Q: What does HISS give for interstitial H in amorphous In-Ga-O with an In/Ga atomic ratio of 3/1 (180-atom supercell, sample 4, E$_F$ at the CBM, referenced to ½H$_2$) (remark: a learned potential made the glass; not checked against measurements; corrected for the glass's own relaxation)?
A: The E$_f$ at the most stable site (q = +1) is -0.96 eV.

Task: estimate the harmonic transition-state theory on rev-vdW-DF2 result for the reaction Mo(N(CH3)2)4(NH)* + H* → Mo(N(CH3)2)3(NH)* + HN(CH3)2* on Mo/N-terminated β-Mo2N(001) (remark: this method missed its lab check on barriers).
Answer: log₁₀(k$_1$/s⁻¹), forward step, per site with θ = 1 for each adsorbed reactant, T = 200 °C -0.5, log₁₀(k$_1$/s⁻¹), forward step, per site with θ = 1 for each adsorbed reactant, T = 300 °C 2.0, log₁₀(k$_1$/s⁻¹), forward step, per site with θ = 1 for each adsorbed reactant, T = 400 °C 3.7 and log10 k$_b$ (s⁻¹ per site, unit coverages) at 300 °C -5.9

Q: What does PBEsol give for diffusion of the pair of substitutional C and a vacancy on Si sites along the (101) twin boundary in MnP-type NiSi (remark: not checked against measurements)?
A: The energy change on moving the defect from bulk NiSi to the boundary (negative if energetically favourable) is -0.16 eV.

Q: What does rev-vdW-DF2//r2SCAN+rVV10 give for the reaction In(CH3)2* → InCH3* + CH3* (decomposition of an adsorbed fragment; the group's CH3 moves to a surface In atom that is three or more bonds from its site, and its In atom bonds to a surface In atom that is bonded to its site) at two bonded surface atoms (In-CH3 and As-In(CH3)2) on otherwise uncovered (110) surface of InAs (periodic surface cell, 1.57 nm²) (remark: r2SCAN+rVV10 missed its lab check on barriers)?
A: The barrier height is 0.58 eV and the reverse reaction barrier is 0.29 eV.